DFT results

CaPdO₃ (space group P2₁/m) by r2SCAN shifted to the HSE06 gap -> refractive index at 589 nm in a direction 32° from the a axis 2.82, 589 nm refractive index for polarization 20° off the c-axis 2.90, n_b(589 nm) 3.07
Tl₄Cu₃F₁₀ (space group I4/mmm) by r2SCAN -> atomic volume 15.1 A^3/atom